TaNi2Te3 (P21/m), sheet, 1 layer | r2SCAN+D3(BJ) | density of states within about 0.2 eV of the Fermi level: 0.389 states/eV per atom
O4ScV (No. 63), Hf replacing vanadium (Hf_V), substituted fraction x = 1/6 | vdW-DF-C09 | net spin moment of the cell: 1 μB | largest spin moment on one atom: 0.274 μB
GePtRh (No. 216), neutral Pt-on-Rh antisite defect (Pt_Rh), supercell of 24 atoms | r2SCAN | mean outward shift of the defect site's first shell of neighbours: 0.036 Å | largest shift of a host atom: 0.036 Å
F2MnO6S2 (No. 147), two-dimensional (2D) nanosheet, 3 layers thick | LDA+U | largest spin moment on one atom: 4.643 μB | hole mass (harmonic mean over directions): 1.905 m_e